Simulation summary

compound	space group	method	remark	elastic tensor component C11 [GPa]	elastic tensor component C12 [GPa]	elastic tensor component C44 [GPa]
FeH6Sn2	Fm-3m	DFT-PBE	doubtful: the cell is unstable against strain in DFT	77.64	16.68	-10.18